Calculated properties

reaction Al(dmap)Cl* → AlCl* + dmap* on Al-terminated Ni2Al3(10-11), dmap: 1-dimethylamino-2-propoxide; harmonic transition-state theory on rev-vdW-DF2 (remark: this method missed its lab check on barriers; DFT didn't follow the whole path); log10 of the forward rate constant in s⁻¹ (200 °C): 0.0; log10 of the forward rate constant in s⁻¹ (300 °C): 2.3; log10 of the forward rate constant in s⁻¹ (400 °C): 3.8; log10 of the backward rate constant in s⁻¹ (300 °C, per site at unit coverages): 1.6
the reaction CH3CCHC(CH3)O* → CH3CCHCCH3* + O* on Co/Si-terminated CoSi2(110); harmonic transition-state theory on optB88-vdW//rev-vdW-DF2 (remark: the same calculation in rev-vdW-DF2 missed its lab check on barriers); log10 of the forward rate constant in s⁻¹ (200 °C): 6.6; log10 of the forward rate constant in s⁻¹ (300 °C): 7.6; log10 of the forward rate constant in s⁻¹ (400 °C): 8.4; log10 of the backward rate constant in s⁻¹ (300 °C, per site at unit coverages): -6.5
surface reaction Ni(CO)₄_ads → Ni(CO)₃_ads + CO_ads on NiAl(100), Al termination; harmonic transition-state theory on rev-vdW-DF2 (remark: this method missed its lab check on barriers; it probably has a faster way to split; no saddle, as the path falls straight to the products); log10 of the forward rate constant in s⁻¹ (200 °C): 13.0; log10 of the forward rate constant in s⁻¹ (300 °C): 13.1; log10 of the forward rate constant in s⁻¹ (400 °C): 13.1; log10 of the backward rate constant in s⁻¹ (300 °C, per site at unit coverages): 3.1; log10 of the reaction probability per collision from the gas (300 °C): 0.0
ZnF₂* dissociation to ZnF* + F* at the (111) surface of platinum; harmonic transition-state theory on RPBE//rev-vdW-DF2; log10 of the forward rate constant in s⁻¹ (200 °C): 9.6; log10 of the forward rate constant in s⁻¹ (300 °C): 10.1; log10 of the forward rate constant in s⁻¹ (400 °C): 10.4; log10 of the backward rate constant in s⁻¹ (300 °C, per site at unit coverages): 11.1; log10 of the reaction probability per collision from the gas (300 °C): -1.3
CpIr(COD)* + O* -> CpIr(cyclo[CCH₂CH₂CHCHCH₂CH₂CH])* + OH* on iridium(100), cod: 1,5-cyclooctadiene; harmonic transition-state theory on rev-vdW-DF2 (remark: this method missed its lab check on barriers; a lower path, on which other bonds change too, may exist; a much lower path may exist); log10 of the forward rate constant in s⁻¹ (200 °C, per site at unit coverages): -6.1; log10 of the forward rate constant in s⁻¹ (300 °C, per site at unit coverages): -2.8; log10 of the forward rate constant in s⁻¹ (400 °C, per site at unit coverages): -0.5
the reaction Al(CH3CH(CH2)CH3)3I* + ZrI3* → Al(CH3CH(CH2)CH3)2I* + Zr(CH3CH(CH2)CH3)I3* on Al-terminated D023-ZrAl3(110); harmonic transition-state theory on optB88-vdW//rev-vdW-DF2 (remark: the same calculation in rev-vdW-DF2 missed its lab check on barriers; an adsorbate has partly split); log10 of the forward rate constant in s⁻¹ (200 °C, per site at unit coverages): -1.6; log10 of the forward rate constant in s⁻¹ (300 °C, per site at unit coverages): 0.6; log10 of the forward rate constant in s⁻¹ (400 °C, per site at unit coverages): 2.2
reaction Rh(cod)(Cp)* + O* → Rh(cod)* + cyclo[CH(O)CHCHCHCH]* on Rh(211) precovered with 7.9 O per nm², 1.78 nm² cell, cod: 1,5-cyclooctadiene; harmonic transition-state theory on RPBE//rev-vdW-DF2 (remark: the surface itself rearranges; the layer rearranges into a higher form than its reference, and a lower one may exist; an adsorbate's ring lies on the surface, and has nearly left its metal; the barrier may be too high, as the path starts above the reactants' lowest state; the barrier may be too low, as DFT didn't follow the whole path; DFT didn't follow the whole path; may be too fast, as any rise to the separated fragments isn't counted); log10 of the forward rate constant in s⁻¹ (200 °C, per site at unit coverages): 3.3; log10 of the forward rate constant in s⁻¹ (300 °C, per site at unit coverages): 5.2; log10 of the forward rate constant in s⁻¹ (400 °C, per site at unit coverages): 6.5
reaction Si2H6* + Cl* → SiH3SiH2* + HCl* on Si-terminated PtSi(011) (axes b < a < c) precovered with 6.3 Cl per nm², lateral cell area: 1.58 nm²; harmonic transition-state theory on RPBE//rev-vdW-DF2 (remark: the layer rearranges into a higher form than its reference, and a lower one may exist; the barrier may be too high, as the path starts above the reactants' lowest state; the surface itself rearranges); log10 of the forward rate constant in s⁻¹ (200 °C, per site at unit coverages): -10.6; log10 of the forward rate constant in s⁻¹ (300 °C, per site at unit coverages): -6.7; log10 of the forward rate constant in s⁻¹ (400 °C, per site at unit coverages): -3.9
Si₂Cl₆* dissociation to SiCl₂SiCl₃* + Cl* on the Ni/Si termination of NiSi(111), EtCp-precovered at 1.9 nm⁻², lateral cell area: 1.54 nm²; harmonic transition-state theory on r²SCAN+rVV10//rev-vdW-DF2 (remark: the same calculation in rev-vdW-DF2 missed its lab check on clean surfaces' barriers; the barrier may be too low, as DFT didn't follow the whole path; may be too fast, as any rise to the separated fragments isn't counted); log10 of the forward rate constant in s⁻¹ (200 °C): 5.2; log10 of the forward rate constant in s⁻¹ (300 °C): 6.6; log10 of the forward rate constant in s⁻¹ (400 °C): 7.6; log10 of the reaction probability per collision from the gas (300 °C, if the layer doesn't block it): -5.3
bond-breaking step Al(C₂H₅)₂I* → Al(C₂H₅)I* + C₂H₅* on η2-CuAl(001) (b < c < a) terminated in Al/Cu; harmonic transition-state theory on RPBE//rev-vdW-DF2; log10 of the forward rate constant in s⁻¹ (200 °C): 11.7; log10 of the forward rate constant in s⁻¹ (300 °C): 11.8; log10 of the forward rate constant in s⁻¹ (400 °C): 12.0; log10 of the backward rate constant in s⁻¹ (300 °C, per site at unit coverages): 8.5; log10 of the reaction probability per collision from the gas (300 °C): -0.7
SiH₄* → SiH₃* + H* step on Si-terminated Mo₃Si(110) at a N(CH₃)₂ precoverage of 3.7 nm⁻², lateral cell area: 1.35 nm²; harmonic transition-state theory on rev-vdW-DF2 (remark: this method missed its lab check on clean surfaces' barriers; the layer rearranges into a higher form than its reference, and a lower one may exist; the search may have missed a lower arrangement of the layer); log10 of the forward rate constant in s⁻¹ (200 °C): 10.1; log10 of the forward rate constant in s⁻¹ (300 °C): 10.7; log10 of the forward rate constant in s⁻¹ (400 °C): 11.1; log10 of the backward rate constant in s⁻¹ (300 °C, per site at unit coverages): 13.1; log10 of the reaction probability per collision from the gas (300 °C, if the layer doesn't block it): 0.0
reaction SiH₃N(CH₃)₂* → N(CH₃)₂* + SiH₃* on Si-terminated C54-TiSi₂(111) precovered with 5.9 I per nm², lateral cell area: 1.36 nm²; harmonic transition-state theory on r²SCAN+rVV10//rev-vdW-DF2 (remark: the same calculation in rev-vdW-DF2 missed its lab check on clean surfaces' barriers; an adsorbed state may be short-lived; the layer has a lower arrangement that the search missed; the surface itself rearranges; may be too fast, as any rise to the separated fragments isn't counted); log10 of the forward rate constant in s⁻¹ (200 °C): 3.5; log10 of the forward rate constant in s⁻¹ (300 °C): 4.6; log10 of the forward rate constant in s⁻¹ (400 °C): 5.3
Hf(HCl)NCl₃(ads) → HfNCl₃(ads) + HCl(ads) on mixed-terminated (Hf/N) HfN(100); harmonic transition-state theory on optB88-vdW//rev-vdW-DF2 (remark: the same calculation in rev-vdW-DF2 missed its lab check on barriers; freeing the products takes more than this barrier; only an estimate, as no saddle converged; a reactant or product has no intact minimum); log10 of the forward rate constant in s⁻¹ (200 °C): 9.2; log10 of the forward rate constant in s⁻¹ (300 °C): 9.8; log10 of the forward rate constant in s⁻¹ (400 °C): 10.2
reaction AlH(CH3)2* → Al(CH3)2* + H* on Al-terminated θ-CuAl2(001) precovered with 1.1 iPr-amd per nm², 1.83 nm² cell, iPr-amd: N,N'-diisopropylacetamidinate; harmonic transition-state theory on r²SCAN+rVV10//rev-vdW-DF2 (remark: the same calculation in rev-vdW-DF2 missed its lab check on clean surfaces' barriers); log10 of the forward rate constant in s⁻¹ (200 °C): 6.5; log10 of the forward rate constant in s⁻¹ (300 °C): 7.7; log10 of the forward rate constant in s⁻¹ (400 °C): 8.5; log10 of the backward rate constant in s⁻¹ (300 °C, per site at unit coverages): 11.3; log10 of the reaction probability per collision from the gas (300 °C, if the layer doesn't block it): 0.0
Al(CH₃)₂Cl* → Al(CH₃)₂* + Cl* on Al/Sc-terminated Al₃Sc(111) with 8.6 preadsorbed CH₃ per nm², lateral cell area: 1.16 nm²; harmonic transition-state theory on r²SCAN+rVV10//rev-vdW-DF2 (remark: the same calculation in rev-vdW-DF2 missed its lab check on clean surfaces' barriers; may be too fast, as any rise to the separated fragments isn't counted); log10 of the forward rate constant in s⁻¹ (200 °C): -2.8; log10 of the forward rate constant in s⁻¹ (300 °C): -0.3; log10 of the forward rate constant in s⁻¹ (400 °C): 1.5; log10 of the reaction probability per collision from the gas (300 °C, if the layer doesn't block it): -11.9
reaction Ta(NH3)Cp2* → TaCp2* + NH3* on N-terminated ε-TaN(10-11); harmonic transition-state theory on optB88-vdW//rev-vdW-DF2 (remark: the same calculation in rev-vdW-DF2 missed its lab check on barriers); log10 of the forward rate constant in s⁻¹ (200 °C): 7.5; log10 of the forward rate constant in s⁻¹ (300 °C): 8.7; log10 of the forward rate constant in s⁻¹ (400 °C): 9.6; log10 of the backward rate constant in s⁻¹ (300 °C, per site at unit coverages): -1.6